## tetragonal ordered Sc3Ga0.25Al0.75 (P4/mmm), neutral vacant scandium site (Va_Sc) (site 4 of 5), simulation box of 32 atoms
v2-sregTM results
average DOS within approximately ±0.4 eV of the Fermi level: 1.274 states/eV per atom

## rhombohedral Al4AgCu3O8 (R-3m)
LDA results
remark: doubtful: it includes the strain energy of another functional's geometry
formation enthalpy: -2.30 eV per atom

## orthorhombic Ir5Sc6Mg (Immm)
r²SCAN results
lattice parameter a: 4.605 Å
lattice parameter b: 6.439 Å
lattice parameter c: 13.87 Å
calculated density: 10.14 g cm⁻³
⟨dNN⟩: 2.787 Å
closest atom–atom distance: 2.770 Å

## triclinic TaTi5C5 (P-1), neutral tantalum on the titanium site (Ta_Ti) (site 2 of 3), 33-atom supercell, elemental reference states
HSE06 results
remark: doubtful: it includes the strain energy of another functional's geometry
defect formation energy: 0.28 eV

## monoclinic ordered InSe0.125S0.875 (Pm)
r²SCAN results
lattice parameter a: 4.730 Å
lattice parameter b: 3.984 Å
lattice parameter c: 21.41 Å

## monoclinic Al2Hg3ZnBa2Ge2 (C2)
PET-OMat-S (machine-learned potential) results
mean atomic volume: 25.3 A^3/atom

## TaSe2 (Cm), I substituting for Se (site 1 of 2), 1 in 24
N12 results
remark: doubtful: it includes the strain energy of another functional's geometry
ΔE_sub: 0.38 eV

## 6H-Ta2Ba4O9 (P6_3/m), substitutional bismuth impurity at the tantalum site (Bi_Ta), sublattice concentration 1/4
r²SCAN results
lattice parameter a: 6.136 Å
lattice parameter c: 16.61 Å
⟨d⟩ from the doped site to its 3 NNs: 2.041 Å
atomic volume change ΔΩ/Ω0: 1.706 %